DFT results

Crystal & System & Functional & Remark & Result \\
\hline
N on O's site in amorphous In-Ga-Zn oxide (In:Ga:Zn = 4:1:1) & at an O site originally bonded to In at 2.05 Å, In at 2.18 Å, In at 2.26 Å, In at 2.46 Å & HISS & a learned potential made the glass; not checked against measurements, and a related check on crystals missed; a single hole may be bound too weakly; one site in one model & effective correlation energy U 0.78 eV \\
interstitial molecular O2 in amorphous InGaZnO4 & at a site beside a void where it rests at charge 0 as a triplet O2 molecule, with O bonded to no metal, and O bonded to no metal & HISS & a learned potential made the glass; not checked against measurements, and a related check on crystals missed; one site in one model; includes a lasting rearrangement of the glass & effective correlation energy U 0.84 eV \\
O-O dimer formed by self-trapped holes (peroxide, defect charge +2) in a-Ga2O3 & on atoms within a few Å of an O site at the top of the valence band, originally bonded to Ga at 1.78 Å, Ga at 1.92 Å, Ga at 1.94 Å & r²SCAN & a learned potential made the glass; not checked against measurements, and a related check on crystals missed; a single hole may be bound too weakly; one site in one model; a lower form of another sort isn't counted & effective correlation energy U -0.67 eV \\
Si on C's site near the interface of SiO2 on 4H-SiC(11-20) & 0.3 Å into the 4H-SiC from interface 2, at a site bonded to 1 O + 3 Si & HISS & one site in one model; includes a wider rearrangement of the stack; its depth differs with its charge; the same calculation in HSE06 missed its lab check & effective correlation energy U (charge +1) 0.00 eV; effective correlation energy U (charge 0) 2.90 eV; effective correlation energy U (charge -1) -1.43 eV \\